HSE06 predicts that the Ge(Zn) defect in stannite Cu2ZnSiTe4 (space group I-42m, no. 121) (1 out of 4) (remark: doubtful: it includes the strain energy of another functional's geometry) has an energy of substitution of 2.01 eV. r2SCAN+rVV10 gives the (10-10) surface of Ni2AuCuSn4 (space group P-3m1) (10.5 Å film) a work function Φ of 4.56 eV. PET-MAD-S 1.6+D3(BJ) (machine-learned potential) gives RhPoBr (space group C2/m) a softest optical mode frequency at q = 0 (negative if unstable) of 61.07 cm⁻¹. MACE-MPA-0+D3(BJ) (machine-learned potential) predicts that In substituting for Al in Mg2Al2Se5 (space group P-3m1) (1 in 8) has an energy of substitution of 0.81 eV. rVV10 predicts that In2TeSe (space group Cm) (remark: doubtful: it relaxed to a cell whose proportions differ from the given one's by over 8%) has a cell volume per atom of 31.0 A^3/atom. r2SCAN predicts that Pt5Pd3 (space group P4/mmm) has a lattice parameter a of 2.776 angstrom, a c lattice constant of 15.68 angstrom, a density of 17.79 g/cm³, a mean nearest-neighbour distance of 2.770 angstrom and a separation of the closest pair of atoms of 2.770 angstrom. PET-OMAD-S (machine-learned potential) predicts that the Au(Bi)⁰ defect in CaAuBi (space group R-3m, no. 166) (24-atom supercell, referenced to the pure elements) has a formation energy of 0.88 eV. LDA gives Ca2In8Sn (space group Cmmm, no. 65) a near-Fermi-level density of states (DOS, window half-width ≈ 0.4 eV) of 0.503 states/eV per atom. Measurements on Li2IrSi3 (phase not stated) find a band gap of 0 eV (a metal, no gap). HSE12 gives Li2IrSi3 (space group P63/mmc, no. 194) a calculated band gap of 0.00 eV. PBEsol+DMFT predicts that Hf2CrN3 (space group Immm) has a calculated band gap of 0.00 eV. PET-OMat-S (machine-learned potential) gives the Al(Ga) defect in Ca2IrGaO6 (space group C2/m, no. 12) (1 out of 4) an energy of substitution of -3.12 eV. r2SCAN+rVV10+SOC predicts that the Pb(Ag) defect (site 1 of 3) in Pd2Ag5 (space group C2/m, no. 12) (1 out of 20) (remark: doubtful: it includes the strain energy of another functional's geometry) has an energy of substitution of 0.13 eV. r2SCAN predicts that Au substituting for Hf in rock-salt HfC (space group Fm-3m) (1 in 16) has a lattice parameter a of 4.641 angstrom, an avg. dopant–NN distance (6 neighbors) of 2.384 angstrom and a relative change in volume per atom of 0.033 %. HSE06 gives Fe6Ni8AlGa (space group Cmmm, no. 65) (remark: doubtful: the cells may be in different spin or electronic states, so their differences needn't come from the stated change) a magnetic moment per atom of 1.40 μ_B/atom. r2SCAN gives Zr7TaAu2C4As2 (space group P3m1, no. 156) (dopant pair: middle) a lattice parameter a of 6.784 angstrom, a c lattice constant of 13.20 angstrom and a closest separation of the Ta atom pair of 4.471 angstrom. MACE-MPA-0 (machine-learned potential) gives the Bi(S) defect in corundum-type In2S3 (1 out of 18) an energy of substitution of 1.77 eV. PBEsol gives Sc2CoSiGe (space group C2/m, no. 12) an incompressibility of 124 GPa. HSE06 predicts that a (110)-oriented surface of TiRuRhAl (space group F-43m, no. 216) (film 6.4 angstroms in thickness) has a work function Φ of 4.35 eV. LDA gives CaGeSeO6 (space group P312) a CBM effective mass of 0.62 m₀. PBEsol predicts that the V(Al)⁰ defect (next to 8 Al and 1 Fe) in LaFeAl11 (space group P-1, no. 2) (26-atom supercell, referenced to the pure elements) has a formation energy of 0.83 eV. HISS gives a neutral Au-on-Zr antisite in Zr3Pt2AuAl3 (space group P31m) (54-atom cell) a near-Fermi-level density of states (DOS, window half-width ≈ 0.4 eV) of 0.378 states/eV per atom. RPA@r2SCAN gives B2CV6 (space group R-3, no. 148) (remark: doubtful: the cell and its end members may not have kept one structure) a formation energy referenced to the P-3m1 phases of CV2 and BV2 of -3.981 meV atom⁻¹. r2SCAN predicts that a (101)-oriented surface of TaSn2 (space group I4/mcm, no. 140) (film 4.3 angstroms in thickness) (remark: doubtful: the cells may differ in a second way, such as a distortion that only some of them made, so their differences needn't come from the stated change) has a near-Fermi-level density of states (DOS, window half-width ≈ 0.2 eV) of 0.705 states/eV per atom. In the lab, undoped SiC (4H, P63mc) shows a band gap of 3.23 eV (indirect). TASK predicts that the Nb(Si) defect (site 1 of 2) in 4H-SiC (1 out of 16) has a calculated widest DOS gap near the Fermi level EF of 2.244 eV and a calculated E_gap (HOMO-LUMO) of 0.000 eV.